Compound; Space group; Case; Theory; Result; measured
L12 AgCu3; -; under biaxial strain of +2% in the (001) plane; EAM (force field); "energy relative to the unstrained cell 3.565 meV/atom; mean in-plane stress, positive in tension 1.979 GPa"; -
Ag2InTaO5; P4mm; at 10 GPa; PET-OMAD-S (machine-learned potential); volume 13.1 Å³ per atom; -
Co2RhIr; Cm; -; optB88-vdW; "density of states within about 0.2 eV of the Fermi level 1.460 states/eV per atom; mean Fermi velocity 3.110 10⁵ m/s; spin polarisation near the Fermi level -4.07 %; largest spin moment on one atom 1.050 μB"; -
TiPbO3; Amm2; at the lattice parameters of PbZrO3; DFT-PBE; "mean distance to the nearest neighbour 1.975 Å; mean distance from the Ti site to its 6 nearest neighbours 2.133 Å"; -
ZrN; Fm-3m; at the lattice parameters of InN; DFT-PBEsol; "mean distance to the nearest neighbour 2.325 Å; mean distance from the Zr site to its 6 nearest neighbours 2.325 Å"; -
rock-salt YSe; -; -; DFT-r2SCAN; "density of states within about 0.2 eV of the Fermi level 0.495 states/eV per atom; mean Fermi velocity 8.569 10⁵ m/s; shear modulus (Hill average) 35.32 GPa; Young's modulus (Hill average) 93.00 GPa; elastic constant C11 204.7 GPa; elastic constant C12 24.36 GPa"; -
wurtzite MgO; -; at the lattice parameters of ZnO; PET-MAD-S 1.6 (machine-learned potential); bulk modulus 124 GPa; unstrained MgO (magnesiowustite): bulk modulus 160 GPa (isothermal)
BN; F-43m; -; DFT-PBE; "density 3.463 g/cm³; mean distance to the nearest neighbour 1.569 Å; lattice constant a 3.624 Å; mean distance from the N site to its 4 nearest neighbours 1.569 Å"; density 3480 kg/m³, or 3.48 g/cm³ (cubic (β)), a = 3.615 Å (zincblende, 298 K)